Sr2Ag3In in Cm by r2SCAN → electronic DOS in a window of about ±0.2 eV centered on the Fermi energy 0.569 states/eV per atom, Drude plasma energy ħω_p averaged over directions 3.312 eV, ρ0λ averaged over transport directions 20.80 10⁻¹⁶ Ω m²
1T-TiTe2 in P-3m1, +4.5% shear strain between [1-100] and [0001] by rVV10 → electronic DOS in a window of about ±0.2 eV centered on the Fermi energy 0.523 states/eV per atom, average vF 3.692 10⁵ m/s, ΔE vs. the undeformed cell 2.479 meV atom⁻¹, shear component of the stress tensor 0.590 GPa
TiCuAl2 in Fm-3m by LDA → electronic DOS in a window of about ±0.2 eV centered on the Fermi energy 0.863 states/eV per atom, average vF 2.799 10⁵ m/s
GeSiC in P3m1, -3% uniaxial strain along [0001] by r2SCAN+SOC → electronic DOS in a window of about ±0.2 eV centered on the Fermi energy 0.164 states/eV per atom, uniaxial normal stress (compression negative) -7.872 GPa
SrAuZnGa in R3m by r2SCAN → electronic DOS in a window of about ±0.2 eV centered on the Fermi energy 0.566 states/eV per atom, average vF 5.209 10⁵ m/s
CuIn2 in P4/mmm by r2SCAN+rVV10 → electronic DOS in a window of about ±0.2 eV centered on the Fermi energy 0.327 states/eV per atom, average vF 12.00 10⁵ m/s
PdRh3 in P-6m2 by PBEsol → electronic DOS in a window of about ±0.2 eV centered on the Fermi energy 1.758 states/eV per atom, average vF 3.135 10⁵ m/s, Drude plasma energy ħω_p averaged over directions 6.800 eV, ωp (basal plane) 6.709 eV, Drude plasma energy ħω_p along the c axis 6.978 eV, ρ0λ averaged over transport directions 4.580 10⁻¹⁶ Ω m²
Ba2AuSi in R3m by optB86b-vdW → electronic DOS in a window of about ±0.2 eV centered on the Fermi energy 0.759 states/eV per atom, average vF 3.169 10⁵ m/s
MoAlGe in P3212, in the unit cell of MoSiGe by r2SCAN+rVV10 → electronic DOS in a window of about ±0.2 eV centered on the Fermi energy 0.554 states/eV per atom
CdPdAu6 in I4/mmm, at 4 GPa by r2SCAN (remark: doubtful) → electronic DOS in a window of about ±0.2 eV centered on the Fermi energy 0.283 states/eV per atom
La2PdIrIn4 in Amm2 by BEEF-vdW → electronic DOS in a window of about ±0.2 eV centered on the Fermi energy 0.663 states/eV per atom
VTaGe4 in C2/m by PBEsol → electronic DOS in a window of about ±0.2 eV centered on the Fermi energy 0.352 states/eV per atom, G_VRH 120.5 GPa, E_VRH 287.1 GPa, Hill-averaged Poisson ratio 0.191, aggregate compressional wave velocity VP 5.744 km/s, polycrystalline transverse sound velocity 3.550 km/s
NbW3 in P42/mmc by vdW-DF3-opt2 → electronic DOS in a window of about ±0.2 eV centered on the Fermi energy 0.671 states/eV per atom
Y3Pt2Zn in P4/mmm by HISS → electronic DOS in a window of about ±0.2 eV centered on the Fermi energy 0.476 states/eV per atom
NbPt in P4/mmm by r2SCAN+SOC → electronic DOS in a window of about ±0.2 eV centered on the Fermi energy 0.554 states/eV per atom, average vF 6.296 10⁵ m/s
MoNiRu in P-6m2 by LDA (VWN) → electronic DOS in a window of about ±0.2 eV centered on the Fermi energy 1.476 states/eV per atom, average vF 2.866 10⁵ m/s
W3Ge in P4/mmm, in the unit cell of V3Ge by optPBE-vdW → electronic DOS in a window of about ±0.2 eV centered on the Fermi energy 0.673 states/eV per atom, average vF 5.309 10⁵ m/s
Sn2PbSi in I-42d, under uniaxial strain of -2% in the [110] direction by r2SCAN → electronic DOS in a window of about ±0.2 eV centered on the Fermi energy 0.045 states/eV per atom, ΔE vs. the undeformed cell 2.839 meV atom⁻¹, uniaxial normal stress (compression negative) -1.441 GPa
ScHfIr2 in Cmmm by WC → electronic DOS in a window of about ±0.2 eV centered on the Fermi energy 0.477 states/eV per atom, average vF 5.549 10⁵ m/s
TiAg3 in P63/mmc, +1% biaxial strain in the (0001) plane by PBEsol → electronic DOS in a window of about ±0.2 eV centered on the Fermi energy 1.046 states/eV per atom, DOS spin polarization near EF 22.17 %, largest local magnetic moment (spin contribution) 0.683 μB, ΔE vs. the undeformed cell 2.065 meV atom⁻¹, mean in-plane normal stress in the tension-positive convention 1.998 GPa
Nb2Cu3 in Immm by r2SCAN+SOC → electronic DOS in a window of about ±0.2 eV centered on the Fermi energy 0.695 states/eV per atom
B4N2PAs in P3m1, +1.5% shear strain between [11-20] and [0001] by revTPSS → electronic DOS in a window of about ±0.2 eV centered on the Fermi energy 0.072 states/eV per atom
T′-La2CuO4 in I4/mmm, -1.5% biaxial strain in the (100) plane by r2SCAN → electronic DOS in a window of about ±0.2 eV centered on the Fermi energy 0.110 states/eV per atom, ΔE vs. the undeformed cell 4.147 meV atom⁻¹, mean in-plane normal stress in the tension-positive convention -3.208 GPa
BeSn2ZnTe4 in C2/m by HSE06 → electronic DOS in a window of about ±0.2 eV centered on the Fermi energy 0.146 states/eV per atom